Computed values

An In atom (with a share of the trapped electrons; neighbours O at 2.16, 2.19, 2.35 and 2.44 Å; nearest metal In at 2.97 Å; 4.5 Å from the defect) at interstitial H (charge -1; as a hydroxyl; nearest metals Zn at 2.5 Å, In at 2.7 Å, Zn at 2.7 Å, Ga at 3.0 Å and Zn at 3.2 Å) in amorphous InGaZnO4 of low density (5.24 g/cm³) was studied in DFT (r2SCAN) (remark: such values missed their lab check, which had only other elements; a learned potential made the glass; metals trap two of the electrons, and in HSE06 such forms are almost never as stable as charge +1; includes a lasting rearrangement of the glass), where its ¹¹⁵In NMR quadrupolar coupling parameter C_Q equals -247 MHz and its asymmetry ηQ of the quadrupole coupling tensor equals 0.69.

An In atom (bonded to 6 O at 2.12 to 2.38 Å) in amorphous 5:1:3 indium-gallium-zinc oxide (defect-free, quenched sample 3) was studied in HSE06 on r2SCAN geometries (remark: such values missed their lab check, which had only other elements; a learned potential made the glass), where its ¹¹⁵In NMR quadrupolar coupling parameter C_Q equals -183 MHz.

An In atom (bonded to 6 O at 2.08 to 2.33 Å) in amorphous 4:1:1 indium-gallium-zinc oxide (defect-free, quenched sample 1) was studied in DFT (r2SCAN) (remark: such values missed their lab check, which had only other elements; a learned potential made the glass), where its ¹¹⁵In NMR quadrupolar coupling parameter C_Q equals -187 MHz and its asymmetry ηQ of the quadrupole coupling tensor equals 0.57.

An In atom (with a share of the trapped electrons; neighbours O at 2.11, 2.14, 2.14 and 2.60 Å; nearest metal In at 2.75 Å; 3.91 Å from the defect) at an O vacancy holding one H (charge -1; as H on metal; the missing O was bonded to 4 Ga; nearest metals Ga at 1.7 Å, Ga at 2.0 Å, Ga at 2.2 Å, Ga at 2.2 Å and Ga at 3.3 Å) in amorphous InGaO_x (In/Ga = 1/2) was studied in DFT (r2SCAN) (remark: such values missed their lab check, which had only other elements; a learned potential made the glass; it may ionize in a larger cell; metals trap two of the electrons, and in HSE06 such forms are almost never as stable as charge +1), where its ¹¹⁵In NMR quadrupolar coupling parameter C_Q equals -207 MHz and its asymmetry ηQ of the quadrupole coupling tensor equals 0.71.

Within LAK on r2SCAN geometries, an In atom (bonded to 5 O and 1 H; to 5 O without the defect; 1.92 Å from the defect) at interstitial H (charge -1; as H on metal; nearest metals In at 1.9 Å, In at 1.9 Å, Zn at 3.0 Å, Ga at 3.3 Å and In at 3.4 Å) in amorphous In-Ga-Zn oxide (In:Ga:Zn = 2:2:1) (remark: such values missed their lab check, which had only other elements; a learned potential made the glass; usually not the lowest form at this charge; the sign means little, as η is near 1) is found to have a ¹¹⁵In NMR quadrupolar coupling parameter C_Q of -172 MHz.

An In atom (bonded to 6 O; 3.77 Å from the defect) at interstitial H (charge -1; as H on metal; nearest metals Zn at 1.6 Å, Zn at 1.7 Å, Zn at 2.9 Å, Ga at 3.2 Å and In at 3.5 Å) in amorphous 1:1:4 indium-gallium-zinc oxide was studied in HSE06 on r2SCAN geometries (remark: such values missed their lab check, which had only other elements; a learned potential made the glass; usually not the lowest form at this charge; includes a lasting rearrangement of the glass; the sign means little, as η is near 1), where its ¹¹⁵In NMR quadrupolar coupling parameter C_Q equals 165 MHz.

Within DFT (r2SCAN), an In atom (bonded to 5 O and 1 H; to 5 O without the defect; 2.13 Å from the defect) at interstitial H (charge -1; as H on metal; nearest metals Ga at 1.7 Å, In at 2.1 Å, In at 2.4 Å, Zn at 2.8 Å and In at 3.0 Å) in amorphous In-Ga-Zn oxide (In:Ga:Zn = 1:2:1) (remark: such values missed their lab check, which had only other elements; a learned potential made the glass; usually not the lowest form at this charge; includes a lasting rearrangement of the glass; the sign means little, as η is near 1) is found to have a ¹¹⁵In NMR quadrupolar coupling parameter C_Q of -219 MHz and an asymmetry ηQ of the quadrupole coupling tensor of 0.97.

An In atom (bonded to 5 O; 3.86 Å from the defect) at an O vacancy holding two H (charge +2; as one H on metal and a hydroxyl; the missing O was bonded to 1 In and 2 Ga; nearest metals Ga at 2.0 Å, In at 2.0 Å, Ga at 2.5 Å, Zn at 3.5 Å and Ga at 3.5 Å) in amorphous 2:3:1 indium-gallium-zinc oxide was studied in LAK on r2SCAN geometries (remark: such values missed their lab check, which had only other elements; a learned potential made the glass), where its ¹¹⁵In NMR quadrupolar coupling parameter C_Q equals 207 MHz.

Within r2SCAN with semicore states, an In atom (bonded to 6 O at 2.09 to 2.40 Å) in amorphous In-Ga oxide (In:Ga = 3:1) (defect-free, quenched sample 1) (remark: such values missed their lab check, which had only other elements; a learned potential made the glass) is found to have a ¹¹⁵In NMR quadrupolar coupling parameter C_Q of 168 MHz.

An In atom (bonded to 5 O; 2.67 Å from the defect) at an O vacancy holding one H (charge +1; as H on metal; the missing O was bonded to 3 In and 1 Ga; nearest metals Ga at 1.7 Å, In at 2.3 Å, In at 2.6 Å, In at 2.7 Å and In at 3.3 Å) in amorphous 3:1:1 indium-gallium-zinc oxide was studied in LAK on r2SCAN geometries (remark: such values missed their lab check, which had only other elements; a learned potential made the glass), where its ¹¹⁵In NMR quadrupolar coupling parameter C_Q equals -404 MHz.

Within DFT (r2SCAN), an In atom (neighbours O at 1.99, 2.03, 2.10 and 2.13 Å; nearest metal Zn at 3.16 Å; 2.36 Å from the defect) at an O vacancy (charge +2; the missing O was bonded to 1 In, 1 Ga and 2 Zn; nearest metals Zn at 2.1 Å, Zn at 2.2 Å, In at 2.4 Å, Ga at 2.5 Å and In at 3.0 Å) in amorphous In-Ga-Zn oxide (In:Ga:Zn = 2:1:3) (remark: such values missed their lab check, which had only other elements; a learned potential made the glass) is found to have a ¹¹⁵In NMR quadrupolar coupling parameter C_Q of -380 MHz and an asymmetry ηQ of the quadrupole coupling tensor of 0.57.

An In atom (bonded to 4 O at 2.07 to 2.16 Å) in amorphous 1:4:1 indium-gallium-zinc oxide (defect-free, quenched sample 2) was studied in HSE06 on r2SCAN geometries (remark: such values missed their lab check, which had only other elements; a learned potential made the glass), where its ¹¹⁵In NMR quadrupolar coupling parameter C_Q equals 212 MHz.

An In atom (neighbours O at 2.02, 2.03 and 2.06 Å; H at 1.79 Å; nearest metal Ga at 3.37 Å; 1.79 Å from the defect) at an O vacancy holding one H (charge +1; as H on metal; the missing O was bonded to 3 In; nearest metals In at 1.8 Å, In at 2.2 Å, In at 2.3 Å, In at 3.2 Å and In at 3.6 Å) in amorphous 10:1:1 indium-gallium-zinc oxide was studied in LAK on r2SCAN geometries (remark: such values missed their lab check, which had only other elements; a learned potential made the glass), where its ¹¹⁵In NMR quadrupolar coupling parameter C_Q equals 61 MHz and its asymmetry ηQ of the quadrupole coupling tensor equals 0.46.

An In atom (bonded to 6 O at 2.13 to 2.27 Å) in amorphous 3:1:2 indium-gallium-zinc oxide (defect-free, quenched sample 5) was studied in DFT (r2SCAN) (remark: such values missed their lab check, which had only other elements; a learned potential made the glass), where its ¹¹⁵In NMR quadrupolar coupling parameter C_Q equals -106 MHz and its asymmetry ηQ of the quadrupole coupling tensor equals 0.77.

Within LAK on r2SCAN geometries, an In atom (bonded to 6 O at 2.09 to 2.34 Å) in amorphous InZnO_x (In/Zn = 5/1) (defect-free, quenched sample 1) (remark: such values missed their lab check, which had only other elements; a learned potential made the glass) is found to have a ¹¹⁵In NMR quadrupolar coupling parameter C_Q of -157 MHz.

An In atom (with a share of the trapped electrons; neighbours O at 2.11, 2.19 and 2.33 Å; nearest metal Ga at 2.99 Å; 2.05 Å from the defect) at an O vacancy holding one H (charge -1; as H on metal; the missing O was bonded to 2 In and 1 Ga; nearest metals Ga at 1.8 Å, In at 1.8 Å, In at 2.0 Å, Ga at 3.2 Å and Ga at 3.2 Å) in amorphous In-Ga-Zn oxide (In:Ga:Zn = 1:3:2) was studied in DFT (r2SCAN) (remark: such values missed their lab check, which had only other elements; a learned potential made the glass; it may ionize in a larger cell; metals trap two of the electrons, and in HSE06 such forms are almost never as stable as charge +1), where its ¹¹⁵In NMR quadrupolar coupling parameter C_Q equals -337 MHz and its asymmetry ηQ of the quadrupole coupling tensor equals 0.47.

Within DFT (r2SCAN), an In atom (bonded to 4 O; to 5 O without the defect; 2.97 Å from the defect) at interstitial H (charge -1; as H on metal; nearest metals In at 1.9 Å, Ga at 2.4 Å, In at 2.6 Å, Ga at 2.9 Å and In at 3.0 Å) in amorphous InGaO_x (In/Ga = 2/1) (remark: such values missed their lab check, which had only other elements; a learned potential made the glass; usually not the lowest form at this charge) is found to have a ¹¹⁵In NMR quadrupolar coupling parameter C_Q of -208 MHz and an asymmetry ηQ of the quadrupole coupling tensor of 0.72.

Within LAK on r2SCAN geometries, an In atom (bonded to 6 O at 2.10 to 2.55 Å) in amorphous 5:1:6 indium-gallium-zinc oxide (defect-free, quenched sample 3) (remark: such values missed their lab check, which had only other elements; a learned potential made the glass) is found to have a ¹¹⁵In NMR quadrupolar coupling parameter C_Q of 258 MHz.

Within DFT (r2SCAN), an In atom (bonded to 6 O; 2.71 Å from the defect) at interstitial H (charge -1; as a hydroxyl; nearest metals In at 2.6 Å, In at 2.7 Å, Ga at 2.8 Å, In at 2.8 Å and In at 3.0 Å) in amorphous InGaO_x (In/Ga = 1/1) (remark: such values missed their lab check, which had only other elements; a learned potential made the glass; the structure isn't a minimum in HSE06; metals trap two of the electrons, and in HSE06 such forms are almost never as stable as charge +1; includes a lasting rearrangement of the glass; the sign means little, as η is near 1) is found to have a ¹¹⁵In NMR quadrupolar coupling parameter C_Q of 225 MHz and an asymmetry ηQ of the quadrupole coupling tensor of 0.93.

An In atom (bonded to 6 O; 3.83 Å from the defect) at an O vacancy (charge +2; the missing O was bonded to 2 In and 1 Zn; nearest metals In at 2.5 Å, In at 2.5 Å, Zn at 2.6 Å, Ga at 2.7 Å and Ga at 3.4 Å) in amorphous 2:1:1 indium-gallium-zinc oxide was studied in DFT (r2SCAN) (remark: such values missed their lab check, which had only other elements; a learned potential made the glass), where its ¹¹⁵In NMR quadrupolar coupling parameter C_Q equals 128 MHz and its asymmetry ηQ of the quadrupole coupling tensor equals 0.32.

An In atom (neighbours O at 2.11, 2.15, 2.17, 2.23 and 2.25 Å; H at 1.93 Å; nearest metal In at 3.09 Å; 1.93 Å from the defect) at an O vacancy holding one H (charge +1; as H on metal; the missing O was bonded to 2 In and 2 Ga; nearest metals Ga at 2.1 Å, In at 2.2 Å, In at 2.2 Å, Ga at 2.4 Å and In at 3.5 Å) in amorphous 3:2:1 indium-gallium-zinc oxide was studied in LAK on r2SCAN geometries (remark: such values missed their lab check, which had only other elements; a learned potential made the glass), where its ¹¹⁵In NMR quadrupolar coupling parameter C_Q equals 79 MHz and its asymmetry ηQ of the quadrupole coupling tensor equals 0.85.

Within HSE06 on r2SCAN geometries, an In atom (bonded to 6 O at 2.09 to 2.48 Å) in amorphous In-Zn oxide (In:Zn = 1:1) (defect-free, quenched sample 2) (remark: such values missed their lab check, which had only other elements; a learned potential made the glass) is found to have a ¹¹⁵In NMR quadrupolar coupling parameter C_Q of 338 MHz.